Simulation summary

* IrSb (space group P63/mmc): GGA-PBEsol formation energy per atom -0.17 eV/atom
* RbScO2 (space group P63/mmc): an optimally tuned hybrid with spin-orbit coupling theoretical band gap E_g 5.94 eV
* Zr3TiN4 (space group R-3m), (01-18) surface: r²SCAN (remark: on (01−18), O next to Zr, H to N) DFT-r2SCAN energy of side-by-side H2O dissociation products -1.10 eV
* ZnInAlS4 (space group I-4): r2SCAN+rVV10 mass density 3.57 g cm⁻³, ΔE vs. competing phases 22 meV per atom, crystal binding energy relative to isolated atoms 3.92 eV/atom
* CuPt-ordered GaAlAs2 (space group R3m), (11-20) surface: the study of adsorption in HSE06+D4 (starting from r2SCAN's structures) ΔE_ads of C (HSE06-D4) 4.07 eV
* Ta3SnC (space group Cmcm), (010) facet: r²SCAN r²SCAN adsorption energy E_ads of molecularly adsorbed NH3 -1.09 eV
* Ta5Nb4 (space group Fmmm): r²SCAN theoretical band gap E_g 0.00 eV
* Sc8CN3 (space group R-3m), arsenic in an interstitial position: r²SCAN As–host binding energy for a single guest atom 1.97 eV, volume occupied by a single inserted As atom 22.0 Å^3, difference in total cell magnetic moment (with minus without one interstitial As atom) 0.00 μB
* Mn3FeGe2 (space group Amm2), no spin: r2SCAN+rVV10 mass density 8.70 g cm⁻³, crystal binding energy relative to isolated atoms 3.47 eV/atom, Fermi-level density of states 1.278 per eV per atom
* Na3SrMnN3 (space group P-31m): r²SCAN (remark: the magnetic order is undecided) total magnetic moment per atom 0.12 Bohr magnetons per atom
* Lu7Nb8CrC16 (space group P-1), non-spin-polarized: r²SCAN mass density 9.41 g cm⁻³, crystal binding energy relative to isolated atoms 7.04 eV/atom, Fermi-level density of states 0.342 per eV per atom
* Ag2CuGeSe4 (space group I-42m), (110) facet: r2SCAN+rVV10 γ_surf 0.46 J/m^2
* Sc4ZrN5 (space group I4/m): r²SCAN mass density 4.93 g cm⁻³, crystal binding energy relative to isolated atoms 6.75 eV/atom, Fermi-level density of states 0.146 per eV per atom
* Ti2CrRh (space group P4/mmm): r²SCAN mass density 7.24 g cm⁻³, ΔE vs. competing phases 30 meV per atom, crystal binding energy relative to isolated atoms 5.03 eV/atom, Fermi-level density of states 0.49 per eV per atom
* Ta2NiAs (space group P21/m): r²SCAN formation energy per atom -0.46 eV/atom
* SrGa2As2 (space group P2/m): HSE theoretical minimum direct energy gap 0.83 eV
* MgGeAs2 (space group I-42d), (110) surface, against: GaAs: band alignment in DD-RSH-CAM (as a correction to r2SCAN) DD-RSH-CAM conduction band offset relative to GaAs 0.04 eV, DD-RSH-CAM barrier height Φ_h for holes coming from GaAs 0.13 eV, min(Φ_e, Φ_h) for injection from GaAs (DD-RSH-CAM) 0.04 eV
* PrRhI (space group P-3m1), (0001) surface: r2SCAN+rVV10 γ_surf 0.12 J/m^2
* Ba2ZnP2 (space group Ibam): r2SCAN+rVV10 total magnetic moment per atom 0.00 Bohr magnetons per atom
* AcBiTe (space group I4/mmm): r2SCAN+rVV10 total magnetic moment per atom 0.00 Bohr magnetons per atom
* Tl4Mg3F10 (space group I4/mmm): r²SCAN mass density 7.17 g cm⁻³, ΔE vs. competing phases 0 meV per atom, crystal binding energy relative to isolated atoms 4.24 eV/atom
* Pd8Al21 (space group I41/a): r²SCAN mass density 5.23 g cm⁻³, ΔE vs. competing phases -2 meV per atom, crystal binding energy relative to isolated atoms 4.29 eV/atom, Fermi-level density of states 0.23 per eV per atom
* CaB2C6 (space group P6/mmm): r²SCAN formation energy per atom -0.22 eV/atom
* Hf15AgSi16 (space group Cm): r²SCAN mass density 9.89 g cm⁻³, ΔE vs. competing phases 60 meV per atom, crystal binding energy relative to isolated atoms 6.15 eV/atom, Fermi-level density of states 0.25 per eV per atom
* Ti2TaGe2 (space group P4/mbm): r²SCAN energy cost of the most favourable interchange of two atoms of different species 0.19 eV
* wilkmanite (Ni3Se4) (space group C2/m): r2SCAN+rVV10 total magnetic moment per atom 0.06 Bohr magnetons per atom
* Sr3Pt2Cu (space group Pnma), (102) facet: r²SCAN γ_surf 0.64 J/m^2
* 3R-CuGaO2, (01-12) facet: r²SCAN electron affinity E_ea calculated with a semilocal XC functional 3.79 eV, ionization potential (semilocal DFT) 5.08 eV
* Ag8GaRh7S16 (space group C2/m): r2SCANh theoretical band gap in the presence of spin-orbit coupling 1.79 eV, mass density 5.81 g cm⁻³, ΔE vs. competing phases 7 meV per atom
* HfTaC2 (space group R-3m), neutral vacancy on the carbon sublattice, in the carbon-rich limit: r²SCAN E_f 1.22 eV
* CaLa8Sc7O24 (space group P-1), (1-10) facet: r²SCAN γ_surf 1.13 J/m^2
* Mn31InN32 (space group I4/mmm): r²SCAN formation energy per atom -0.55 eV/atom